Calculated properties

crystal	case	theory	smallest distance between an phosphorus atom and any scandium atom [angstrom]	smallest distance between an phosphorus atom and any aluminum atom [angstrom]	net Bader charge of the P solute atom [e]	segregation-induced normal expansion of the grain boundary, relative to the undecorated boundary [angstrom]
P substituting for Al at the Σ3 (112)[1-10] symmetric tilt grain boundary in L12 Al3Sc	0.61 solute atoms per nm²	r2SCAN	2.62	2.72	-1.96	-0.02